Computed values

- BaAs3 (P2_1/c): r2SCAN+rVV10 shifted to the HSE06 gap refractive index n along [100] at λ = 589 nm 4.10, index of refraction for b-polarized light (589 nm) 4.42, refractive index at 589 nm normal to the ab plane 4.56
- Nb4Bi5AgO18 (Cm): r2SCAN shifted to the HSE06 gap+SOC index of refraction for b-polarized light (589 nm) 2.41, n(589 nm) nearly ⊥ ab 2.43, refractive index n at 9° from [100] (λ = 589 nm) 2.46
- IrNaF6 (C2/m): r2SCAN shifted to the HSE06 gap refractive index at 589 nm at 54° to the c axis 1.42, refractive index n at 19° from [100] (λ = 589 nm) 1.58, index of refraction for b-polarized light (589 nm) 1.62
- α-Rb2Te (Pnma): r2SCAN+rVV10 shifted to the HSE06 gap refractive index n along [100] at λ = 589 nm 2.12, index of refraction for b-polarized light (589 nm) 2.11, n (E ∥ c, λ = 589 nm) 2.14